Compound & Symmetry & Case & Functional & Remark & Result \\
\hline
Ba2Sc2Sb2P & I4/mmm & (100) surface, 12.3 Å film & r²SCAN & - & density of states N(E) averaged over approximately E$_F$ ± 0.2 eV 0.594 states/eV per atom \\
Mo2Zn & - & (10-10) film, about 12 Å thick ({211} on the underlying cubic axes), with W for the outermost Mo & MGGAC & - & density of states N(E) averaged over approximately E$_F$ ± 0.2 eV 0.726 states/eV per atom \\
Nb$_8$Fe & No. 69 & - & HISS & - & density of states N(E) averaged over approximately E$_F$ ± 0.2 eV 0.802 states/eV per atom \\
PtAu3 & R-3m & - & v2-sregTM & - & density of states N(E) averaged over approximately E$_F$ ± 0.2 eV 0.371 states/eV per atom; mean Fermi speed 9.093 10⁵ m/s \\
ScSbSe & - & (110) film, about 11 Å thick (on the ordered crystal's own axes), with Y for the outermost Sc & PBEsol & - & density of states N(E) averaged over approximately E$_F$ ± 0.2 eV 0.407 states/eV per atom \\
LaYAgZn & No. 99 & (110) face, thickness t = 7.7 Å & r²SCAN+SOC & doubtful & density of states N(E) averaged over approximately E$_F$ ± 0.2 eV 0.857 states/eV per atom \\
Hf4MnRh3 & P4/mmm & (110) surface, 6.8 Å film & PBEsol & - & density of states N(E) averaged over approximately E$_F$ ± 0.2 eV 0.899 states/eV per atom; spin polarisation near the Fermi level -19.21 %; highest spin magnetic moment among all atomic sites 2.254 μ_B \\
SrZn$_2$AlSi & No. 107 & (100) face, thickness t = 4.2 Å & LDA & - & density of states N(E) averaged over approximately E$_F$ ± 0.2 eV 0.465 states/eV per atom \\
B20 NiSi & - & (001) face, thickness t = 4.5 Å & optPBE-vdW & doubtful & density of states N(E) averaged over approximately E$_F$ ± 0.2 eV 0.492 states/eV per atom \\
LaAgAsF & - & (100) slab, roughly 8 angstroms thick, using the ordered phase's crystallographic axes, outermost fluorine atoms replaced by hydrogen & r²SCAN & - & density of states N(E) averaged over approximately E$_F$ ± 0.2 eV 0.195 states/eV per atom \\
Ni$_5$GeS$_2$ & No. 139 & 2D form, thickness 1 layer & r²SCAN+rVV10 & - & density of states N(E) averaged over approximately E$_F$ ± 0.2 eV 0.617 states/eV per atom \\
Zr3Mn2Zn & P4/mmm & - & WC & - & density of states N(E) averaged over approximately E$_F$ ± 0.2 eV 1.051 states/eV per atom \\